Computed values

DFT (r2SCAN) gives In substituting for Al in La3Al2O7 in I4/mmm (1 in 8) an a of 3.824 Å, a c-axis lattice parameter of 20.27 Å, an average distance from the dopant site to its 6 nearest neighbors of 2.082 Å and a relative change in volume per atom of 3.060 %.
SevenNet-l3i5 (machine-learned potential) gives the (110) RhGaO4 surface in I41md (11.2 Å film) a surface energy σ of 0.9 J m⁻².
HISS gives Ga5N2P2As in Imm2 a calculated bandgap of 1.7 eV.
DFT-PBEsol gives the (010) GaAlNSb surface in Cc (3.7 Å film) a surface energy σ of 0.4 J m⁻².
DFT-PBEsol predicts that Sb at the Zn position (SbZn) in Sr2ZnO2I2 in C2/m (1 in 6) has a total magnetization of the cell of 1 Bohr magnetons and a largest local magnetic moment (spin contribution) of 0.154 Bohr magnetons.
DFT (r2SCAN) predicts that the (010) CsHgFCl2 surface in P21/m (4.5 Å film) (remark: doubtful: the cells may differ in a second way, such as a distortion that only some of them made, so their differences needn't come from the stated change) has a surface energy σ of 0.1 J m⁻².
DFT (r2SCAN) gives the (001) Cu2RhSe4 surface in P2/m (17.1 Å film) a surface energy σ of 0.5 J m⁻².
hybrid DFT (HSE06) predicts that Cu2CdSiTe4 in Pmn21 has a ΔH_f of -0.3 eV per atom.
hybrid DFT (HSE06) predicts that Ga6Al2P4Sb3As in Cm has a harmonic average of the effective mass of holes over crystal directions of 0.199 m₀ and an alloy formation enthalpy from the Pm parent compounds Ga3AlP2Sb2 and Ga3AlP2As2 of 6.668 meV per atom.
PBEsol+DMFT predicts that the (010) TiIr2 surface in Cmmm (5.9 Å film) has a long-time d-shell moment in the paramagnet (maximum over sites) of 0.073 Bohr magnetons, a largest instantaneous d-shell magnetic moment of 1.568 Bohr magnetons and an effective mass enhancement of 1.046.
DFT-PBEsol predicts that the (111) Rb2ReCl6 surface in Fm-3m (17.2 Å film) (remark: not the ground state) has a total magnetic moment per atom of 0.3 μB per atom.
TM gives Ti2MoWCo6Pt6 in I-42m a total magnetic moment per atom of 0.4 μB per atom.
rVV10+SOC gives CrSeBr in Pmmn a total magnetic moment per atom of 1.0 μB per atom.
hybrid DFT (HSE06) predicts that brookite titania has a calculated min. direct gap of 3.785 eV. In the lab, it shows a band gap of 3.0 eV (brookite).
r2SCAN+rVV10 predicts that Ir2CoGe4 in C2/m has a calculated bandgap of 0.0 eV.
DFT-PBEsol gives the (001) MgLa2 surface in Cmcm (5.7 Å film) (remark: doubtful: the cells may differ in a second way, such as a distortion that only some of them made, so their differences needn't come from the stated change) a mean density of states in a window of roughly ±0.2 eV centred on E_F of 1.412 states/eV per atom.